Simulation summary

GaMnSi (space group #139), neutral Oᵢ, supercell of 30 atoms | DFT (r2SCAN) | max. displacement of host atoms: 0.433 Å
As₂Hf₃Sb₂Zr (space group #156), neutral Asᵢ, supercell of 32 atoms | DFT (r2SCAN) | max. displacement of host atoms: 0.451 Å
SnAl2O4 (space group Ama2), neutral Cu interstitial, 42-atom cell | hybrid DFT (HSE06) | max. displacement of host atoms: 0.109 Å
Ni2H (space group P-3m1), neutral C interstitial, 27-atom cell | DFT (r2SCAN) | max. displacement of host atoms: 0.336 Å
O₃SiZn (space group #155), neutral Hᵢ, supercell of 40 atoms | DFT (r2SCAN) | max. displacement of host atoms: 0.391 Å
P₃Y₂Zr (space group #139), neutral Pᵢ, supercell of 30 atoms | DFT (r2SCAN) | max. displacement of host atoms: 1.014 Å
FeP₂Ru (space group #26), neutral Nᵢ, supercell of 32 atoms | DFT (PBEsol) | max. displacement of host atoms: 0.602 Å
IrRu₄ (space group #166), neutral Nᵢ, supercell of 35 atoms | DFT (r2SCAN) | max. displacement of host atoms: 0.132 Å
Ag₅Ge₂O₆ (space group #162), neutral Ge_{Ag} (10-fold site), supercell of 39 atoms | DFT (r2SCAN) | max. displacement of host atoms: 0.104 Å
Rh₃W (space group #12), neutral Nᵢ, supercell of 32 atoms | DFT (r2SCAN) | max. displacement of host atoms: 0.136 Å
Cu₂Pt₂Y (space group #139), neutral Cuᵢ, supercell of 25 atoms | DFT (r2SCAN) | max. displacement of host atoms: 0.704 Å
Al₄Au₄Ba₃ (space group #121), neutral Auᵢ, supercell of 33 atoms | DFT (r2SCAN) | max. displacement of host atoms: 0.970 Å